r2SCAN+rVV10 predicts that KVCl6 (41-50) (space group R-3) has a surface energy per unit area of 0.17 J m⁻².
r2SCAN+rVV10 predicts that FrPbAt3 (01-15) (space group R-3c) has a surface energy per unit area of 0.22 J m⁻².
r2SCAN+rVV10 gives LiBTe2 (211) (space group I-42d) a surface energy per unit area of 0.45 J m⁻².
r2SCAN meta-GGA predicts that DyAlB4 (10-12) (space group P6/mmm) has a surface energy per unit area of 1.90 J m⁻².
r2SCAN meta-GGA gives CaTe2 (101) (space group Pnnm) a surface energy per unit area of 0.27 J m⁻².
r2SCAN+U gives the (101) surface of FeNbO4 (space group P21212) a surface energy per unit area of 0.87 J m⁻².
r2SCAN+U predicts that NiO2 (111) (space group Fd-3m) (NM calculation) has a surface energy per unit area of 2.18 J m⁻².
r2SCAN meta-GGA predicts that half-Heusler MnAuSn (111) has a surface energy per unit area of 1.00 J m⁻².
r2SCAN+rVV10 gives Al2BiAs (110) (space group I-42d) a surface energy per unit area of 0.73 J m⁻².
r2SCAN+rVV10 predicts that Li2Mg12ScAlO16 (21-34) (space group R-3m) has a surface energy per unit area of 1.93 J m⁻².
r2SCAN+rVV10 predicts that W2Se3S (0001) (space group P-6m2) has a surface energy per unit area of 0.20 J m⁻².
r2SCAN meta-GGA predicts that Sc2MoB5 (170) (space group Cmcm) has a surface energy per unit area of 2.79 J m⁻².
r2SCAN+rVV10 predicts that the (011) surface of Zr3SeS5 (space group Pmn21) has a surface energy per unit area of 0.39 J m⁻².
r2SCAN meta-GGA predicts that AlNbO3 (031) (space group Pmn21) (remark: may be polar) has a surface energy per unit area of 1.77 J m⁻².
r2SCAN meta-GGA predicts that Rb3KLi2Fe2F12 (102) (space group P4/nmm) has a surface energy per unit area of 0.38 J m⁻².
r2SCAN+rVV10 predicts that Rb2HgZn2GeTe6 (001) (space group C2/c) has a surface energy per unit area of 0.24 J m⁻².